Calculated properties

Calculations on a sheet of SrI2 (R-3m) (3 layers) with r2SCAN+D3(BJ) yield an effective mass of electrons of 0.57 m0.

Calculations on Zn₂GaNO₂ (No. 36) with vdW-DF3-opt1 yield an effective mass of electrons of 0.15 m0.

With PBEsol, we obtain for Ta₂W₂O₁₁ (No. 166) an effective mass of electrons of 0.66 m0.

With HISS, we obtain for a sheet of La2GeI2 (P-3m1) (2 layers) an effective mass of electrons of 0.27 m0.

With r2SCAN, we obtain for SrLa₂ZrO₆ (No. 146) an effective mass of electrons of 0.70 m0.

Calculations on an atomically thin sheet of WMo₂S₆ (No. 8) (number of layers: 4) with HSE06+D3(BJ) yield an effective mass of electrons of 0.35 m0.

With rVV10, we obtain for an atomically thin sheet of RhTeBr (No. 11) (number of layers: 2) an effective mass of electrons of 0.28 m0.

Calculations on rhombohedral chromium trichloride with rev-vdW-DF2 yield an effective mass of electrons of 2.53 m0.

With LDA, we obtain for an atomically thin sheet of Sr₂SnI₆ (No. 12) (number of layers: 2) an effective mass of electrons of 0.50 m0.

Calculations on MnPd₂O₆ (No. 162) with LDA yield an effective mass of electrons of 0.75 m0.

With r2SCAN+SOC, we obtain for RaAg₂SnSe₄ (No. 23) an effective mass of electrons of 0.25 m0.

With LDA, we obtain for TaOsSb (No. 216) an effective mass of electrons of 0.30 m0.

Calculations on CaMgZn2Se4 (Amm2) with PBEsol yield an effective mass of electrons of 0.17 m0.

Calculations on CaPb₂SnTeS₃ (No. 6) with r2SCAN yield an effective mass of electrons of 0.36 m0.

With PBEsol, we obtain for CsTaP₂O₈ (No. 12) an effective mass of electrons of 1.08 m0.

With LDA, we obtain for In3Ga5Al2P6As4 (C2) an effective mass of electrons of 0.07 m0.

With BLYP, we obtain for CsK3Sc4Te8 (Imm2) (remark: doubtful) an effective mass of electrons of 0.73 m0.

Calculations on Li₂AlGaSeTe₃ (No. 1) with PBEsol (remark: doubtful) yield an effective mass of electrons of 0.51 m0.

With rVV10, we obtain for an atomically thin sheet of sodium zirconium chloride (Na₂ZrCl₆) (No. 148) (layer count 1) (remark: doubtful) an effective mass of electrons of 2.47 m0.

With PBEsol, we obtain for SiCN₂ (No. 31) an effective mass of electrons of 0.63 m0.

Calculations on an atomically thin sheet of In₂TeSe (No. 8) (layer count 1) with LDA yield an effective mass of electrons of 0.31 m0.

With PBEsol, we obtain for ScVO4 (P2/c) an effective mass of electrons of 3.00 m0.

With r2SCAN, we obtain for CdBe₂HgTe₄ (No. 121) an effective mass of electrons of 0.27 m0.

With HSE06, we obtain for PbAt2 (R-3m) an effective mass of electrons of 0.22 m0.